tetragonal Nb2Se5 in I4/mmm, at a pressure of 2 GPa
functional: DFT (PBEsol)
cell length a: 6.755 Å
lattice constant c: 11.39 Å
density: 3.709 g/cm3
average nearest-neighbor distance: 2.400 Å
minimum distance from Se to its nearest neighbors: 2.346 Å
distance from selenium to the furthest atom in its first coordination sphere: 2.441 Å

GeSi3 in R3m, -1.5% biaxial strain in the (0001) plane
functional: Tersoff (force field)
lowest q = 0 optical phonon frequency ν_opt (minus sign if imaginary): 147.8 cm^-1